{"formula": "rhombohedral Na2TiTeO6 (11-20)", "sg": "R-3", "case": "5.4 Å film", "xc": "N12", "remark": "doubtful: it includes the strain energy of another functional's geometry", "surface energy per unit area [J/m^2]": 0.71}
{"formula": "tetragonal Zr-Mo-Au compound Zr2MoAu (110)", "sg": "P4/mmm", "case": "9.6 Å film", "xc": "GGA-PBEsol", "surface energy per unit area [J/m^2]": 1.92}
{"formula": "tetragonal Y-Pd-Ag compound Y2PdAg (110)", "sg": "P4/mmm", "case": "14.9 Å film", "xc": "HSE", "remark": "doubtful: it includes the strain energy of another functional's geometry", "surface energy per unit area [J/m^2]": 1.00}
{"formula": "D019 Fe3Ge (10-11)", "sg": "P6_3/mmc", "case": "9.0 Å film", "xc": "GGA-PBEsol", "surface energy per unit area [J/m^2]": 2.34}
{"formula": "monoclinic PbSnSSe (010)", "sg": "Cm", "case": "6.3 Å film", "xc": "HSE", "surface energy per unit area [J/m^2]": 0.35}
{"formula": "monoclinic magnesium beryllium cadmium telluride (MgBeCd2Te4)", "sg": "Cm", "case": "(010) surface plane, 11.0 Å film", "xc": "GGA-PBEsol", "surface energy per unit area [J/m^2]": 0.28}
{"formula": "hexagonal Co-Al compound Co3Al (11-20)", "sg": "P-6m2", "case": "6.4 Å film", "xc": "EAM (force field)", "surface energy per unit area [J/m^2]": 1.85}
{"formula": "orthorhombic Mo2Si3C5 (010)", "sg": "Imm2", "case": "22.9 Å film", "xc": "HSE", "remark": "doubtful: it includes the strain energy of another functional's geometry", "surface energy per unit area [J/m^2]": 1.69}
{"formula": "tetragonal Ti-Ru-Ni-Al compound Ti2RuNi2Al5 (101)", "sg": "P4/mmm", "case": "11.4 Å film", "xc": "MACE-MPA-0 (machine-learned potential)", "surface energy per unit area [J/m^2]": 2.20}
{"formula": "rhombohedral gold bismuth antimonide (AuBi2Sb)", "sg": "R-3m", "case": "(10-10) surface plane, 6.2 Å film", "xc": "HISS", "remark": "doubtful: it includes the strain energy of another functional's geometry", "surface energy per unit area [J/m^2]": 0.34}
{"formula": "hexagonal Mn4GaC2As (11-20)", "sg": "P-6m2", "case": "7.3 Å film", "xc": "r²SCAN", "remark": "doubtful: it includes the strain energy of another functional's geometry", "surface energy per unit area [J/m^2]": 1.59}
{"formula": "tetragonal yttrium scandium zirconium antimonide (YSc2ZrSb2)", "sg": "I4mm", "case": "(100) surface plane, 4.2 Å film", "xc": "MACE-MPA-0 (machine-learned potential)", "surface energy per unit area [J/m^2]": 1.01}
{"formula": "CsRbAuP", "sg": "Ama2", "case": "(010) surface, 7.6 Å film", "xc": "r²SCAN", "surface energy per unit area [J/m^2]": 0.36}
{"formula": "V4Fe4Ir5", "sg": "I4/m", "case": "(100) surface, 4.7 Å film", "xc": "SevenNet-l3i5 (machine-learned potential)", "surface energy per unit area [J/m^2]": 2.51}
{"formula": "orthorhombic Cd2HgSeTe2 (010)", "sg": "Cmc2_1", "case": "7.8 Å film", "xc": "TM", "remark": "doubtful: it includes the strain energy of another functional's geometry", "surface energy per unit area [J/m^2]": 0.21}
{"formula": "orthorhombic Ga3NPAs (100)", "sg": "Imm2", "case": "7.4 Å film", "xc": "HSE", "surface energy per unit area [J/m^2]": 0.63}